First-principles data

With r2SCAN with semicore states, we obtain for an O atom (bonded to 1 In, 1 Ga and 2 Zn at 1.83 to 2.21 Å) in amorphous In-Ga-Zn oxide (In:Ga:Zn = 2:2:1) (defect-free, quenched sample 6) (remark: such values missed their lab check; a learned potential made the glass) a quadrupole coupling C_Q of ¹⁷O of -3.72 MHz.
Calculations on a Cl atom (in Cl3HTa; bonded to Ta; Cl-Ta 2.25 Å) of the adsorbed product of the step O-TaCl4* + SiH4 → O-TaHCl3* + SiH3Cl (earlier: TaCl5 binds at O-H and loses Cl as HCl) on α-cristobalite SiO2(101) with 4.9 single silanols per nm² (coverage 0.61 per nm²) with HSE06 ΔSCF on r2SCAN+rVV10 geometries (remark: its lab check passed, but had no case like this; the product may have lower forms) yield a core-level Cl 2p3/2 binding energy (from the vacuum level of the adsorbate-free surface, calibrated to one measured line) of 205.72 eV.
Calculations on the dissociation step *Mo(C6H6)2 → *Mo(C6H6) + *C6H6 on H/Mo(110) with 11.4 H atoms per nm² already on the surface (supercell area of 1.75 nm²) with optB88-vdW//rev-vdW-DF2 (remark: the same calculation in rev-vdW-DF2 missed its lab check on clean surfaces' barriers; the clean surface's value is doubtful; DFT didn't follow the whole path; it binds differently on the clean surface) yield an energy of the transition state less that on the clean surface, both relative to the gas of 1.37 eV.
With harmonic transition-state theory on optB88-vdW//rev-vdW-DF2, we obtain for CH3C(CH)CH2(ads) → CH2C(CH)CH2(ads) + H(ads) on RhAl(110) with mixed Al/Rh termination (remark: the same calculation in rev-vdW-DF2 missed its lab check on barriers) a log10 of the forward rate constant in s⁻¹ (200 °C) of 4.0, a log10 of the forward rate constant in s⁻¹ (300 °C) of 5.5, a log10 of the forward rate constant in s⁻¹ (400 °C) of 6.5 and a log10 of the backward rate constant in s⁻¹ (300 °C, per site at unit coverages) of 8.8.
With rev-vdW-DF2//r2SCAN+rVV10, we obtain for the reaction N-WF5* + NH3 → N-WF4(NH2)* + HF (co-reactant's ligand exchange; following N-H* + WF6 → N-WF5* + HF; the grafted W is bonded to one N of the surface; one surface proton has also moved) on β-Si3N4(0001) surface with 6.0 NH2/nm² and 6.0 NH/nm² (1.50 nm² supercell) (remark: not checked against measurements) an adsorption energy before reaction (negative if bound) of -0.38 eV, a reaction energy (from the separated reactants to the separated products) of 0.65 eV, a reaction energy (from the separated reactants to the separated products, at the best site found) of 0.64 eV, a reaction energy (from the separated reactants to the adsorbed products, before desorption) of 0.12 eV and a desorption energy of the gaseous product of 0.53 eV.
Calculations on an O atom (in C12H15HfO; bonded to H and Hf, and to Hf of the surface; donating an H bond to O) of the adsorbed product of the step O-Hf(MeCp)2(OMe)* + H2O → O-Hf(MeCp)2(OH)* + MeOH (earlier: Hf(MeCp)2Me(OMe) binds at O-H and loses Me as CH4) on hydroxylated monoclinic HfO2(-111), with 2.3 terminal OH and 2.3 bridging OH per nm² (coverage 0.76 per nm²) with r2SCAN on r2SCAN+rVV10 geometries (remark: the product may have lower forms) yield a Bader charge of O (ground state) of -1.33 e, a Bader charge of O (with the core hole, counting its charge) of -0.88 e and an adsorbate's gain of Bader electrons with the core hole (which overstates the charge transfer) of 0.21.
Calculations on the reaction NH3(g) → N(surface) + 3/2 H2(g) on initially unpassivated nickel (100) surface with nitrogen adsorbed to an areal density of 12.5 atoms/nm² (0.96 nm² supercell) with r2SCAN+rVV10 (remark: this method missed its lab check; a lower structure may exist; a rebuilt layer, which a real surface needn't reach; its electronic state is in doubt; the slab may be too thin) yield a mean reaction energy (from zero up to this coverage) of 0.47 eV.
With r2SCAN+rVV10, we obtain for the ligand transfer O* + NbF5 → O-NbF4* + F*, which hands F to a top Al atom (originally bonded to 3 O) on pristine α-Al2O3(0001) (1.37 nm² supercell) a zero-point correction to the activation barrier (from the adsorbed state) of -0.02 eV, a zero-point correction to the transition-state energy (relative to the separated reactants) of 0.04 eV, a zero-point correction to the adsorption energy before reaction of 0.07 eV and a zero-point correction to the reaction energy (from the separated reactants to the product) of 0.04 eV.
With HSE06 hybrid DFT, we obtain for boron substituting for gallium (B_Ga) in wurtzite gallium nitride [P63mc, #186] (minimum-energy configuration at every charge state) (remark: not checked against measurements) a lowest principal value of the elastic dipole (positive if it expands the crystal) (charge +1, Fermi level at the valence band top) of -11.2 eV, a middle principal value of the elastic dipole (positive if it expands the crystal) (charge +1, Fermi level at the valence band top) of -11.2 eV and a highest principal value of the elastic dipole (positive if it expands the crystal) (charge +1, Fermi level at the valence band top) of -1.5 eV.
With r2SCAN meta-GGA, we obtain for a Ga atom (bonded to 4 O; 3.20 Å from the defect) at an O vacancy holding two H (charge +2; as one H on metal and a hydroxyl; the missing O was bonded to 2 In and 1 Zn; nearest metals In at 1.9 Å, Zn at 2.3 Å, In at 2.6 Å, Ga at 2.9 Å and Ga at 3.3 Å) in a-InGaZnO (In:Ga:Zn = 3:2:1) (remark: not checked against measurements; a learned potential made the glass; without the cell's charged background, about 0.2 eV higher per unit of positive charge; with the core hole its sign may differ) an initial-state Ga 1s binding-energy shift (relative to its element's mean in the defect-free film) of -0.28 eV and an initial-state Ga 1s binding-energy shift (relative to the same atom without the defect) of 0.38 eV.
With DFT-LDA, we obtain for polar orthorhombic (Pca21) Hf0.5Zr0.5O2 with Ba on 3.12% of the cation sites and compensating vacancies on 1.56% of the O sites ((001) film at -2% biaxial strain, one quasi-random Zr16Hf15BaO63 cell, single domain, axis 1 the long one and 3 along the polarization as counted from fluorite) (remark: not checked against measurements; functionals disagree widely) a piezoelectric constant e33 of -1.21 C/m².
With RPBE-D3//r2SCAN+rVV10, we obtain for NH2 on the bare In2O3(111) surface, bixbyite structure (adsorbed without dissociation, 0.56/nm²) (remark: not checked against measurements; a self-trapped state could be lower; the gap nearly closes, so it's sensitive to the cell and method; a bond of the surface opens) an adsorption energy (negative if bound) of -1.38 eV.
Calculations on an ordered monolayer of the alkyne C6H10 (R-C≡CH → RCC* + ½ H2, R = butyl) on adsorbate-free W(110) surface (2-molecule cell, 4.04 molecules/nm²) with rev-vdW-DF2 (remark: not checked against measurements) yield a reaction energy per molecule (from the uncoated surface and the gas, negative if favourable) of -3.95 eV, a reaction energy per area (from the uncoated surface and the gas, negative if favourable) of -16.0 eV/nm² and a work function of the uncoated surface of 5.07 eV.
With r2SCAN ΔSCF on r2SCAN+rVV10 geometries, we obtain for an Al atom (bonded to 2 C and Cl, and to N of the surface) of intact adsorbed AlMe2Cl on (0001) face of AlN with three quarters of its outermost aluminum atoms bound to NH2 and the remainder to NH3 (coverage = 1.00/nm2) (remark: its lab check passed, but had no case like this; the slab has an unscreened polarization field; the slab's own field lowers the top's lines by roughly 0.55 eV against the substrate's) a core-level Al 2p3/2 binding-energy shift (relative to the substrate's own line) of -0.35 eV and an initial-state part of the Al 2p3/2 shift (relative to the substrate's own line) of -0.81 eV.
With scalar-relativistic ωB97M-V, we obtain for a free pair of neutral molybdenum and gold atoms (energies in the center-of-mass system, collision at zero impact parameter, lowest state found) (remark: not checked against measurements) a distance of closest approach (at 1 eV) of 2.023 Å, a distance of closest approach (at 3 eV) of 1.916 Å, a distance of closest approach (at 10 eV) of 1.718 Å, a distance of closest approach (at 30 eV) of 1.479 Å, a distance of closest approach (at 100 eV) of 1.205 Å and a distance of closest approach (at 300 eV) of 0.969 Å.
Calculations on H_O in low-density a-InGaZnO4 (5.24 g/cm³) (q = +1, H–Ga = 1.60 Å, H–Zn = 1.90 Å, nearest O at 2.56 Å from H) with r2SCAN meta-GGA (remark: a learned potential made the glass; this method's wavenumbers just missed their lab check) yield a highest harmonic wavenumber of H of 1745 cm-1 and a Bader charge of H of -0.44 e.
With HSE06 + Boltzmann transport with a constant relaxation time, we obtain for BaGaGe [P63/mmc] (r2SCAN structure) (remark: the same calculation in r2SCAN missed its lab check on Hall coefficients for a constant mean free path; a component's sign depends on the scattering that is assumed) an ordinary weak-field Hall coefficient at 295 K (negative if electron-like) (field along a) of -0.051 ×10⁻¹⁰ m³/C, an ordinary weak-field Hall coefficient at 295 K (negative if electron-like) (field along c) of -4.46 ×10⁻¹⁰ m³/C and an ordinary weak-field Hall coefficient at 295 K (negative if electron-like) (averaged over directions) of -1.52 ×10⁻¹⁰ m³/C.
Calculations on the gas-phase reaction MgCl(NEt2) → MgCl + NEt2 with ωB97M(2)//PBE0-D3(BJ) (remark: not checked against measurements) yield a bond dissociation enthalpy at 298 K of 286.3 kJ/mol.
With HSE06 (partly with r2SCAN force constants) + T-matrix and Boltzmann transport, we obtain for arsenic substituting for oxygen (As_O) in alpha-gallium oxide (charge state -1, free-carrier scattering neglected, defect concentration 1 × 10²⁰ cm⁻³, directionally averaged) (remark: the same calculation in r2SCAN missed its lab check on dopants that give free carriers; the defect's scattering is probably a little low) a lattice thermal conductivity at 200 K of 14.7 W/(m K), a lattice thermal conductivity at 400 K of 8.09 W/(m K) and a lattice thermal conductivity at 600 K of 5.80 W/(m K).
Calculations on an N atom (in C10H28N5Ta; bonded to 2 C and Ta; N-C 1.32 to 1.47 Å, N-Ta 2.23 Å) of reacted Ta(NMe2)5 (split into C10H28N5Ta (on Ir and O) and 2 × H (on Ir)) on Ir(111), with a quarter layer of O in fcc hollows (2×2) (coverage 0.98 per nm²) with RPBE ΔSCF on r2SCAN+rVV10 geometries (remark: its lab check passed, but had no case like this; other products may be lower) yield a core-level N 1s binding energy (from the Fermi level, calibrated to one measured line) of 397.53 eV.
Calculations on monolayer In2S3 in the α-In2Se3 structure (lowest form kept from a search in a 1×2 cell, on the polar form's lattice, space group Pc) with r2SCAN+rVV10 (remark: not checked against measurements; only roughly relaxed, and may have returned to the polar or another known form) yield an energy relative to the polar form of -33.00 meV per 5-atom cell, a magnitude of the electrostatic potential step across it of 0.07 V and a thickness between its outer atomic planes of 6.00 Å.
With scalar-relativistic LDA, we obtain for a free pair of neutral sodium and palladium atoms (energies in the center-of-mass system, collision at zero impact parameter, lowest state found) (remark: not checked against measurements) a distance of closest approach (at 1 eV) of 1.790 Å, a distance of closest approach (at 3 eV) of 1.654 Å, a distance of closest approach (at 10 eV) of 1.436 Å, a distance of closest approach (at 30 eV) of 1.213 Å, a distance of closest approach (at 100 eV) of 0.955 Å and a distance of closest approach (at 300 eV) of 0.718 Å.
With PBE0-D3(BJ)/SMD//B3LYP-D4, we obtain for the aqueous cleavage of the Si-O bond of Si(OH)3-OSiH3 (a cluster model of SiO2) by F⁻ (no further explicit waters, etchant at 1 mol/L, associative path) (remark: this method missed its lab check; with so few waters the separated reactants lie too high, so the etchant seems too reactive) a Gibbs energy barrier at 25 °C (largest rise from the reactants or any minimum reached first) of 37.9 kJ/mol and a log10 of the Eyring rate per bond in s⁻¹ (25 °C, 1 mol/L of etchant) of 6.2.
With ωB97M-V//r2SCAN+rVV10, we obtain for the reaction Ni(HCOO)* + Cl* → Ni vacancy + NiCl(HCOO)(g) at a top Ni atom (originally bonded to 5 Cl) on (10-14)-oriented NiCl2 surface (1.44 nm² supercell) (remark: not checked against measurements) a desorption energy of the etch product of 3.29 eV.
With r2SCAN+rVV10, we obtain for AlCl3(ads) on clean Pt(111) (adsorbed without dissociation, 0.94/nm²) (remark: this method missed its lab check; counts from the monomer, though the vapour can be largely dimers) an adsorption energy (negative if bound) of -2.12 eV.
With DD-PBE0 on HSE06 geometries, we obtain for a silicon self-interstitial (Si_i) in 4H-silicon carbide [P63mc, #186] (4H polytype, charge -1, spin 1/2, about C1 symmetry, nucleus: Si with 4 C at 1.88 to 1.92 Å, 2.91 Å from the atom with the most spin) (remark: this charge is never the stable one; the isotropic part lacks core polarization) an isotropic ²⁹Si hyperfine coupling a of -4.60 MHz and an axial ²⁹Si hyperfine coupling b (A∥ = a + 2b) of -1.30 MHz.
Calculations on Hf0.5Zr0.5O2:Al (Pca2₁, 6.25% cation-site substitution, 1.56% of O sites vacant for charge balance) ((111) layer biaxially strained by 0%, one Hf15Zr15Al2O63 quasirandom cell, no configurational averaging) with r2SCAN+rVV10 yield a density of 7.982 g/cm³ and an effective polar phonon frequency of 287 cm-1.
Calculations on the reaction B-O + NH3 → B-NH2 + H-O of one molecule with one B-O bond in borosilicate glass with four B to 15 Si (modelled as Si30B8O72) (at one 1.36 Å bond picked as typical, with the attacked B bonded to 3 O, and the leaving O to 1 B and 1 Si at an angle of 145° to the bond) with transition-state theory on r2SCAN+rVV10 (remark: not checked against measurements; the glass is a bond-switching model; other bonds change too; may be several orders of magnitude too high; no tunnelling or back reaction) yield a log10 of the rate per bond in s⁻¹ (in equilibrium with the gas at 1 bar, 25 °C) of -15.2.
With ωB97X-D3(BJ), we obtain for the gas-phase reaction MoO2Br2 + SiH3OH → MoO(OSiH3)(OH)Br2 (second reactant: a molecular model of a lone silanol, in its smallest model; surface modeled: silica) a Hirshfeld charge on the Mo in the first reactant of 0.83 e, a H-O distance (reacting bond in the second reactant) of 0.96 Å and a H-O Mayer bond order (reacting bond in the second reactant) of 0.94.
Calculations on an O atom (bonded to 2 Ga and 1 Zn; 1.91 Å from the defect) at interstitial H (charge -1; as a hydroxyl; nearest metals Ga at 2.5 Å, Ga at 2.5 Å, Zn at 2.9 Å, Ga at 3.0 Å and Ga at 3.2 Å) in amorphous Ga-Zn-O with Ga:Zn = 2:1 with r2SCAN meta-GGA (remark: such values missed their lab check; a learned potential made the glass; metals trap two of the electrons, and in HSE06 such forms are almost never as stable as charge +1; includes a lasting rearrangement of the glass) yield a quadrupole coupling C_Q of ¹⁷O of 3.78 MHz and a field-gradient asymmetry η of 0.77.
With PBE0-D3(BJ), we obtain for the gas-phase reaction MgCp2(NHMe2) → MgCp2 + HNMe2 a Mg-N distance to the leaving ligand in the reactant of 2.131 Å, a total Wiberg-Mayer bond order to the leaving ligand of 0.18, a relaxed force constant of the bond that breaks of 96 N/m, a Bader charge on the leaving ligand in the reactant of -0.03 e and an electronic dissociation energy to unrelaxed fragments of 154 kJ/mol.
Calculations on O atoms dispersed at random in the lattice interstices of Ta (tantalum) [Im-3m, #229] (c = 6.0/100 per lattice site) with r2SCAN on PBEsol geometries yield a density of states at the Fermi level of 0.96 states/(eV atom).